{"formula": "amorphous InGaZnO4 of low density (5.24 g/cm³)", "case": "In atom (with a share of the trapped electrons; neighbours O at 2.04, 2.13 and 2.22 Å; nearest metal In at 2.78 Å; 2.87 Å from the defect) at interstitial H (charge -1; as a hydroxyl; nearest metals Zn at 2.3 Å, Zn at 2.6 Å, In at 2.9 Å, In at 3.0 Å and In at 3.3 Å)", "xc": "r²SCAN", "remark": "a learned potential made the glass; metals trap two of the electrons, and in HSE06 such forms are almost never as stable as charge +1", "change in atomic-sphere s occupancy Δns (same atom, with the defect minus without)": 0.14}